First-principles data

Task: estimate the PBEsol result for HgP2 (mercury phosphide) (Pna2_1) (under uniaxial strain of +1.5% in the [001] direction, other dimensions fixed) (remark: doubtful).
Answer: static dielectric constant 16

Q: What does PBEsol give for Br1 H1 I1 Li1 (Cm)?
A: The static dielectric constant is 6.

Task: estimate the r²SCAN result for Br1 Cl1 F8 Li2 (P-4).
Answer: static dielectric constant 5

Task: estimate the PBEsol result for Rb2PtTe2 (rubidium platinum telluride) (Immm).
Answer: static dielectric constant 11

Task: estimate the r²SCAN result for MgIn2ZrN4 (magnesium indium zirconium nitride) (I-42m).
Answer: static dielectric constant 11

Task: estimate the PBEsol result for H2 N1 Na1 (Pmmn).
Answer: static dielectric constant 23

Q: What does r2SCAN+D3(BJ) give for GaNbO4 (gallium niobate) (F-43m)?
A: The static dielectric constant is 4.

Task: estimate the PBEsol result for scheelite-type strontium molybdate ((100)-plane biaxial strain: +4.5%, cell clamped out of plane).
Answer: static dielectric constant 12
When unstrained SrMoO4 (I41/a) is measured, the static permittivity is 9.49 (ceramic, microwave frequency).

Q: What does PBEsol give for ordered In0.25Al0.75P (P3m1) ([0001], [1-100] shear strain component = +2.25%)?
A: The static dielectric constant is 11.

Q: What does r²SCAN give for LuNbO4 (lutetium niobate) (Cmc2_1)?
A: The static dielectric constant is 30.
Experimentally, LuNbO4 (C2/c) has a static permittivity of 17.4 (ceramic, microwave frequency (GHz)).

Q: What does r²SCAN give for Ba2 O1 Te1 (P4/nmm)?
A: The static dielectric constant is 16.

Q: What does r²SCAN give for NaAuBaSe2 (P2/c)?
A: The static dielectric constant is 10.

Task: estimate the PBEsol result for SiO2 (P21/c) (+0.75% biaxial strain in the (100) plane).
Answer: static dielectric constant 4
As measured, unstrained SiO2 (phase not stated) has a static permittivity of 3.9.

Q: What does PBEsol give for Rb2KInBr4 (P2/m)?
A: The static dielectric constant is 10.

Q: What does PBEsol give for Al2CO (I-42d)?
A: The static dielectric constant is 12.

Q: What does LDA give for K2TeO4 (dipotassium tellurate) (I-42m)?
A: The static dielectric constant is 4.

Q: What does PBEsol give for Ba3MoO6 (barium molybdenum oxide) (C2/m) (+1% (010) biaxial strain)?
A: The static dielectric constant is 40.

Q: What does r²SCAN give for AgAuGa2Se4 (P2/m)?
A: The static dielectric constant is 6.

Task: estimate the PBEsol result for AcLu3O6 (actinium lutetium oxide) (Cm).
Answer: static dielectric constant 21

Task: estimate the PBEsol result for Tl3VSe4 (I-43m) (+4.5% biaxial strain in the (111) plane, other dimensions held).
Answer: static dielectric constant 28

Q: What does r2SCAN+D3(BJ) give for CsLi2ScBr6 (cesium lithium scandium bromide) (R-3)?
A: The static dielectric constant is 7.

Q: What does PBEsol give for KTlS2 (potassium thallium sulfide) (P-6m2)?
A: The static dielectric constant is 11.

Task: estimate the PBEsol result for Cl1 I5 In2 K1 La1 (P1).
Answer: static dielectric constant 11

Q: What does r2SCAN+D3(BJ)-ATM give for Cd4SeTe3 (I-42m) (remark: doubtful)?
A: The static dielectric constant is 10.

Task: estimate the PBEsol result for Lu2S3 (R-3).
Answer: static dielectric constant 15

Q: What does PBEsol give for Ga2O3 (gallium(III) oxide) (Ia-3) (at 6 GPa)?
A: The static dielectric constant is 12.
Measurements on Ga2O3 (C2/m) at ambient pressure find a static permittivity of 10 (approximate).

Q: What does PBEsol give for Rb2SiH6 (Fm-3m)?
A: The static dielectric constant is 6.

Task: estimate the r2SCAN+D3(BJ)-ATM result for F5 Li1 O1 Rb2 Zr1 (I4mm).
Answer: static dielectric constant 8

Q: What does r²SCAN give for ordered CuIn0.5Ga0.5S2 (I-4)?
A: The static dielectric constant is 9.

Q: What does r²SCAN give for Br2 Cs1 I4 In2 Y1 (P1) (remark: doubtful: this method may have relaxed the cell to another structure than the given one)?
A: The static dielectric constant is 12.

Task: estimate the PBEsol result for Cl1 H1 Na2 O1 (P2_1/m).
Answer: static dielectric constant 7

Task: estimate the PBEsol result for SrAl2HfO6 (strontium aluminum hafnium oxide) (R3).
Answer: static dielectric constant 14